With RPBE//rev-vdW-DF2, we obtain for SiOC(CH3)(CHC(CH3)(O)) adsorbed on Rh(111) (remark: the same calculation in rev-vdW-DF2 missed its lab check) a formation energy (against CH4(g), H2O(g), SiH4(g) and H2(g)) of 5.34 eV.

With B3LYP-D4/C-PCM, we obtain for the aqueous cleavage of the Si-H bond of SiH(SiH3)2-H (a cluster model of silicon) by F⁻ (1 further explicit water, etchant at 1 mol/L, associative path) (remark: this method missed its lab check; with so few waters the separated reactants lie too high, so the etchant seems too reactive) a Gibbs energy rise at 25 °C (between the two points that set ωB97M-V's barrier) of 88.5 kJ/mol.

Calculations on the reaction Ir(MeCp)(chd)* → Ir(cyclo[C(CH2)CHCHCHCH])(chd)* + H* on Ir(111) precovered with 1.2 (MeCp) per nm² (1.61 nm² cell, chd: 1,3-cyclohexadiene) with rev-vdW-DF2 (remark: this method missed its lab check on clean surfaces' barriers) yield an activation barrier from the adsorbed reactant of 0.72 eV.

With r²SCAN+rVV10//rev-vdW-DF2, we obtain for CNH2 adsorbed on Si-terminated ZrSi2(021) (axes c < a < b) (remark: the same calculation in rev-vdW-DF2 missed its lab check) a formation energy (against CH4(g), NH3(g) and H2(g)) of 1.78 eV.

Calculations on the dissociative attachment process e + TiOF₂ → O⁻ + TiF₂ in the gas phase with CCSD(T)//ωB97X-D3(BJ) (remark: not checked against measurements; some of this molecule's thresholds have a large triples correction) yield a thermochemical threshold energy at 0 K of 5.61 eV.

With r²SCAN-D4//PBE0-D3(BJ), we obtain for the gas-phase reaction SbI3 + H2O → SbI2(OH) + HI (remark: not checked against measurements) a reaction enthalpy at 298 K of 62.9 kJ/mol.

Calculations on intermetallic CuAl₂ (space group I4/mcm, no. 140) (ideal stoichiometry) with RPBE + transition-state theory with r²SCAN vibrations (remark: the same calculation in r2SCAN missed its lab check on diffusion in compounds; a lower path may exist) yield a Arrhenius activation energy at 300 °C of the net-transport (not tracer) diffusivity of Cu (in the basal plane) of 1.96 eV, a log10 of the net-transport (not tracer) diffusivity of Cu in cm²/s at 100 °C (in the basal plane) of -26.3, a log10 of the net-transport (not tracer) diffusivity of Cu in cm²/s at 300 °C (in the basal plane) of -17.1 and a log10 of the net-transport (not tracer) diffusivity of Cu in cm²/s at 400 °C (in the basal plane) of -14.5.

With r2SCAN meta-GGA, we obtain for one additional H atom incorporated in an amorphous WSi₂ matrix (in one cell, at the highest saddle of the easiest endless path, with nearby atoms W 1.82, W 1.85, Si 2.01, Si 2.05 Å away, without zero-point energy) (remark: not checked against measurements; a cell of the glass isn't fully settled; for H in metallic glasses such barriers are mostly above the measured ones; a learned potential made the glass) an activation energy of permeation (per atom, from H2 gas) of 1.07 eV and an activation energy of diffusion of 1.00 eV.

Calculations on Nb on Co's site at the basal ⟨a⟩ edge dislocation in Co (space group P6₃/mmc, no. 194) (b = 1/3⟨11-20⟩, line direction ⟨1-100⟩, slip plane (0001), one defect per 8.7 Å of dislocation line) with RPBE yield a distance from Nb to its nearest atom (at the core) of 2.54 Å, a Löwdin charge of Nb (at the core) of -0.12 e, a Hirshfeld moment of Nb (at the core) of 0.59 μB, a distance of its best site from the core's centre of 3.1 Å and an excess Voronoi volume of its best site in the clean core of 6.3 %.

With binary-encounter-Bethe (BEB) theory on Hartree-Fock orbitals with an ωB97M-V threshold, we obtain for gaseous In(O2CH) (name: (formato)indium) (remark: not checked against measurements) a total electron-impact ionization cross section at 70 eV of 8.22 Å², a total electron-impact ionization cross section at 100 eV of 8.35 Å², a total electron-impact ionization cross section at 200 eV of 7.18 Å², a total electron-impact ionization cross section at 500 eV of 4.56 Å² and a total electron-impact ionization cross section at 1000 eV of 2.86 Å².

Calculations on the gas-phase reaction Ta(NMe2)5 → TaH(NMe2)4 + MeN=CH2 with ωB97M(2)//PBE0-D3(BJ) (remark: not checked against measurements; the saddle lies below the separated products) yield an activation enthalpy at 298 K (one step) of 152.0 kJ/mol.

Calculations on the reaction C6H17N2Si* + NH3 → SiMe2(NMe2)2 + NH2* at a full inhibitor layer of bis(dimethylamino)dimethylsilane (bound by SiMe2(NMe2)2 → SiC6H17N2* + ½ H2; 1.9 per nm²) on bare Ru(0001) (1.57 nm² cell, gas at 10 Pa) with transition-state theory on r²SCAN+rVV10 (remark: this method missed its lab check on layers' densities and losses; the loss may only thin the layer; the reference surface relaxed to a lower form) yield a log10 of the net rate per site in s⁻¹, ignoring competing reactions (150 °C) of -4.9, a log10 of the net rate per site in s⁻¹, ignoring competing reactions (250 °C) of -3.7, a log10 of the net rate per site in s⁻¹, ignoring competing reactions (350 °C) of -2.9 and a log10 of the net rate per site in s⁻¹, ignoring competing reactions (450 °C) of -2.3.

With rev-vdW-DF2, we obtain for Al(N(CH₃)₂)F₂ adspecies on the (110) surface of Al/Rh-terminated RhAl (remark: this method missed its lab check on binding energies) a harmonic free energy of adsorption at 10 Pa (200 °C) of -0.99 eV, a harmonic free energy of adsorption at 10 Pa (300 °C) of -0.70 eV and a harmonic free energy of adsorption at 10 Pa (400 °C) of -0.42 eV.

With LAK, we obtain for interstitial H in a stack of a-Al₂O₃ between Mo(110) electrodes, O-enriched by 6.2 per nm² (1.1 Å from the outermost electrode layer at interface 1, areal density 8.9×10¹³ cm⁻²) (remark: one site in one model; only its sign was checked against measurements) a shift of the electron barrier (positive if the effective work function rises) of 0.02 eV.

Calculations on the gas-phase dissociative electron attachment e⁻ + In(NMe2)3 → In(NMe2)2⁻ + NMe2 with PBE0-D3(BJ)//ωB97X-D3(BJ) (remark: not checked against measurements) yield a thermochemical threshold energy at 0 K of 0.21 eV.

Calculations on the gas-phase dissociation GeMe3(OtBu) → GeMe2(OtBu) + CH3 with ωB97M-V//ωB97X-D3(BJ) (remark: not checked against measurements) yield a bond dissociation energy at 0 K of 3.38 eV.

Calculations on the etch step *NbBr3 + *Br → NbBr4(g) (the Nb is an adatom, and takes Br from the terrace) on Nb(110) with 3.3 Br per nm² on its terrace (1.23 nm² cell) with rev-vdW-DF2//r²SCAN+rVV10 (remark: not checked against measurements) yield a reaction energy (to the adsorbed product in its lowest form found) of 0.09 eV.

With DFT (PBEsol), we obtain for boron-doped TiO₂ anatase (2 B in place of titanium and 1 vacant oxygen site in 16 formula units) (energetically most favorable arrangement found, stress-free (P-1), referred to the ideal anatase cell with a ≤ b) (remark: the same calculation in r2SCAN+rVV10 missed its lab check) a soft-mode frequency along a of 261 cm-1, a soft-mode frequency along b of 209 cm-1, a soft-mode frequency along c of 305 cm-1, a soft-mode share of the ionic permittivity along a of 0.14, a soft-mode share of the ionic permittivity along b of 0.26 and a soft-mode share of the ionic permittivity along c of 0.23.

With PBEsol Born charges, we obtain for the cell's unreacted O-H bonds (4, held in place) around the step O-H* + SiH2I2 → O-SiH2I* + HI on amorphous SiO₂ surface model (OH coverage = 4.1 nm⁻²) (supercell cross-section 1.5 nm²) (remark: not checked against measurements; one small patch, and a learned potential made the glass; the product may have lower forms; rough, from few k-points) a summed infrared intensity of their stretches (after the step, field normal to the surface) of 28 km/mol.

With HSE06 hybrid DFT, we obtain for polar orthorhombic (Pca21) HfO2 with Tb on 12.5% of the cation sites and compensating vacancies on 3.12% of the O sites (stress-free, one quasi-random Hf28Tb4O62 cell) a mean static permittivity (at fixed strain) of 21.8, a static permittivity along the long axis a (at fixed strain) of 18.9, a static permittivity along b (at fixed strain) of 22.1 and a static permittivity along the polar axis c (at fixed strain) of 24.3.

With r²SCAN with semicore states, we obtain for an O atom (bonded to 1 Ga and 3 Zn at 1.91 to 2.12 Å) in amorphous InGaZnO4 (cooled at 270 K/ps) (defect-free, quenched sample 2) (remark: such values missed their lab check; a learned potential made the glass) a quadrupole coupling C_Q of ¹⁷O of 2.94 MHz.

With DFT (PBEsol), we obtain for rutile-phase TiO₂ containing 2 La in place of Ti and 1 vacant O site per 8 formula units (most stable arrangement found, (110)-oriented film, -2% in-plane biaxial strain, P1 symmetry, axes of the ideal rutile cell, a ≤ b) (remark: not checked against measurements; the rutile cell is probably only metastable; the rutile cell is partly reconstructed; for one orientation of the dopants; undoped rutile TiO2 comes out much too soft; includes local shifts around the defects) a mean polar displacement of Ti along a of 0.045 Å, a mean polar displacement of Ti along b of 0.029 Å, a mean polar displacement of Ti along c of 0.008 Å and an ionic polarization from formal charges of 6.7 μC/cm².

Calculations on Hᵢ in vanadium carbide (VC) (space group Fm-3m, no. 225) (lowest-energy site, H coordinated by 1 C) with r2SCAN meta-GGA (remark: run without spin, though r2SCAN would give the crystal moments; rough, from a coarse k-mesh) yield a relaxation volume of 3.4 Å³.

Calculations on the gas-phase dissociation Mo(NtBu)Me2⁻ → Mo(NtBu)Me + CH3⁻ with ωB97M-V//ωB97X-D3(BJ) (remark: not checked against measurements; a ground state's spin is unsure) yield a dissociation energy at 0 K of 3.42 eV.

Calculations on an O atom (bonded to 3 In; 3.74 Å from the defect) at an O vacancy (charge +2; the missing O was bonded to 3 In and 1 Zn; nearest metals Zn at 1.9 Å, In at 2.1 Å, In at 2.4 Å, In at 2.9 Å and In at 3.3 Å) in amorphous InZnO_x (In/Zn = 2/1) with r2SCAN meta-GGA (remark: not checked against measurements; a learned potential made the glass; includes a lasting rearrangement of the glass; without the cell's charged background, about 0.2 eV higher per unit of positive charge; with the core hole its sign may differ) yield an initial-state O 1s binding-energy shift (relative to its element's mean in the defect-free film) of -0.48 eV and an initial-state O 1s binding-energy shift (relative to the same atom without the defect) of -0.28 eV.

Calculations on V_O with added F near the a-HfO₂/a-InGa₃Zn₂O₈ interface (depth in a-InGa₃Zn₂O₈ = 1.4 Å, relative to interface 1) with HSE06 hybrid DFT (remark: one site in one model) yield a net spin moment (charge state +1) of 0.00 μB, a length of the F atom's shortest bond, to Hf (charge state +1) of 1.987 Å and an intrinsic atomic orbital (IAO) charge of the F atom (charge state +1) of -0.50 e.

Calculations on O2 on Se's site in free-standing monolayer PdSe2 (pentagonal) with rev-vdW-DF2 (remark: the same atoms are lower as another defect; such values missed their lab check) yield a transition level above valence band (+1/0) of -0.60 eV, a transition level below conduction band (+1/0) of 1.99 eV and a transition level relative to the vacuum level (+1/0) of -6.20 eV.

Calculations on gaseous CH4 (name: methane) with binary-encounter-Bethe (BEB) theory on Hartree-Fock orbitals with an ωB97M-V threshold yield a peak total electron-impact ionization cross section of 3.57 Å².

With LAK on r²SCAN geometries, we obtain for an O atom (neighbours Ga at 1.83 Å (which has 4 O), Zn at 2.11 Å (5 O), In at 2.18 Å (5 O), In at 2.32 Å (5 O); 3.04 Å from the defect) at an O vacancy holding one H (charge -1; as H on metal; the missing O was bonded to 2 In and 1 Zn; nearest metals In at 1.7 Å, In at 2.1 Å, Zn at 2.1 Å, In at 3.4 Å and In at 3.5 Å) in In-Ga-Zn oxide (amorphous, 4:2:3 metal atomic ratio) (remark: such values missed their lab check; a learned potential made the glass; metals trap two of the electrons, and in HSE06 such forms are almost never as stable as charge +1) a quadrupole coupling C_Q of ¹⁷O of 3.08 MHz and a field-gradient asymmetry η of 0.50.

With r²SCAN + dilute-defect thermodynamics with r²SCAN vibrations, we obtain for Al(W) in intermetallic Al₅W (space group P6₃22, no. 182) (remark: not checked against measurements) a log10 of the equilibrium concentration per lattice site at 400 °C (stoichiometric crystal) of -10.8, a log10 of the equilibrium concentration per lattice site at 400 °C (0.2 at.% excess Al) of -2.7 and a log10 of the equilibrium concentration per lattice site at 400 °C (0.2 at.% excess W) of -20.4.

Calculations on an O atom (bonded to 2 In and 2 Zn; 3.36 Å from the defect) at an O vacancy holding one H (charge -1; as H on metal; the missing O was bonded to 2 In and 2 Zn; nearest metals Zn at 2.0 Å, Zn at 2.1 Å, In at 2.1 Å, In at 2.3 Å and In at 3.7 Å) in In-Ga-Zn oxide (amorphous, 5:1:6 metal atomic ratio) with r2SCAN meta-GGA (remark: such values missed their lab check; a learned potential made the glass; metals trap two of the electrons, and in HSE06 such forms are almost never as stable as charge +1; includes a lasting rearrangement of the glass) yield a quadrupole coupling C_Q of ¹⁷O of 3.04 MHz and a field-gradient asymmetry η of 0.13.

With ωB97X-D3(BJ), we obtain for gaseous AlCl2(NEtMe)⁺ (doublet, cation of: dichloro(ethylmethylamido)aluminium) a Al-Cl distance (center to ligand) of 2.040 Å, a Al-N distance of 1.907 Å, a Cl-Al-Cl angle of 133 degrees and a Cl-Al-N angle of 113 degrees.